Computed values

As measured, NbS3 (type II, P21/m) has a band gap of 0.38 eV (Peierls (CDW) gap 2Δ, below the Peierls transition, resistivity). Calculations on niobium trisulphide (NbS3) [Cmcm] with HSE yield a calculated band gap of 0.0 eV.

Calculations on K2PaNpTe4 [P2/m] with HSE yield a calculated band gap of 0.0 eV.

Calculations on RbNaTl4 intermetallic [P6/mmm] with r²SCAN yield a calculated band gap of 0.0 eV.

Calculations on Li2TlCeBr6 (lithium thallium cerium bromide) [R3] with HSE yield a calculated band gap of 4.4 eV.